Calculated properties

formula  space group  method  11 component of the elastic stiffness tensor in Voigt notation [GPa]  12 component of the elastic stiffness tensor in Voigt notation [GPa]  13 component of the elastic stiffness tensor in Voigt notation [GPa]  22 component of the elastic stiffness tensor in Voigt notation [GPa]  23 component of the elastic stiffness tensor in Voigt notation [GPa]  33 component of the elastic stiffness tensor in Voigt notation [GPa]
BaP4O11  P2_1/c  r2SCAN meta-GGA  36.5  11.2  42.9  35.5  12.5  51.9